Within HSE06, Ti8La7Sb8AsO48 (space group P3) is found to have a density of 5.40 g/cm³ and an energy above competing phases of 31 meV/atom.
CsKZnPH (space group Cmc21) was studied in r²SCAN+rVV10, where its density equals 3.47 g/cm³ and its cohesive energy equals 2.30 eV/atom.
Within r2SCAN, KB4C2N3 (space group Cmcm) is found to have a density of 1.81 g/cm³, an energy above competing phases of 8 meV/atom and a cohesive energy of 6.42 eV/atom.
Within r2SCAN, Mo3Sb2O12 (space group Pbcn) is found to have a density of 3.67 g/cm³, an energy above competing phases of 47 meV/atom and a cohesive energy of 5.15 eV/atom.
ordered MgTe0.25Se0.75 (space group R-3m) was studied in r²SCAN+rVV10, where its density equals 4.42 g/cm³ and its cohesive energy equals 3.56 eV/atom.
TaCu16Y7O32 (space group C2) was studied in r²SCANh, where its density equals 6.51 g/cm³ and its energy above competing phases equals 22 meV/atom.
Ag7Ga8RuTe4S12 (space group P1) was studied in r2SCAN, where its density equals 5.14 g/cm³, its energy above competing phases equals 100 meV/atom and its cohesive energy equals 3.40 eV/atom.
Within r2SCAN, NiCo3Si4 (space group Pm) is found to have a density of 6.26 g/cm³, an energy above competing phases of 42 meV/atom, a cohesive energy of 5.12 eV/atom and a states at Fermi level of 0.22 per eV per atom.